Q: What does GGA-PBE give for NaLi3H4 in Pmmm (-0.75% biaxial strain in the (100) plane)?
A: The reciprocal of the direction-averaged inverse hole effective mass is 0.668 m_e, the strain-induced change in total energy is 0.434 meV/atom and the half-trace of the in-plane stress tensor (compression negative) is -0.671 GPa.

Q: What does r2SCAN+rVV10 give for monoclinic Sn₂Pt₂S₇Se in Cm (ε_[100] = +3%, uniaxial)?
A: The reciprocal of the direction-averaged inverse hole effective mass is 1.103 m_e.